1. hcp Cd (P63/mmc), at 8 GPa: RPBE calculated band gap 0.0 eV; vs measured: Cd (P63/mmc) at ambient pressure: band gap 0 eV (a metal, no gap)
2. w-AlN: HSE06 calculated band gap 5.6 eV; vs measured: band gap 6.2 eV (2H, 300 K)
3. TlGaTi2S6 (Pmm2), -1.5% uniaxial strain along [100]: r2SCAN+rVV10 calculated band gap 0.6 eV
4. ordered NiSi0.25Ge0.75 (Pm), uniaxial [010] strain of -1%: r²SCAN calculated band gap 0.0 eV